- triclinic Cd$_5$Zn$_2$Se$_3$Te$_4$ in P1, No. 1, neutral zinc antisite on the tellurium site (Zn$_{\mathrm{Te}}$) (site 3 of 4), 28-atom cell, from the pure elements: HSE06 (remark: doubtful: it includes the strain energy of another functional's geometry) formation energy E$_f$ 3.46 eV